orthorhombic Ti2ZnB2 (space group Cmmm, no. 65) / DFT-r2SCAN / E_form -0.78 eV/atom
orthorhombic Ti3Co3Al (space group Cmcm, no. 63) / DFT-r2SCAN / net magnetization 0.00 μB/atom